First-principles data

At the DD-RSH-CAM level, a Cd dopant on a Ta site (CdTa) in orthorhombic Ta3N5 (8f Wyckoff site, 6 N neighbours, mean distance 2.09 Å) (remark: this charge state isn't settled) shows a nearest-neighbor Cd-N distance (charge state -3) of 2.10 Å and a displacement of Cd from the lattice site in charge state -3 of 0.16 Å.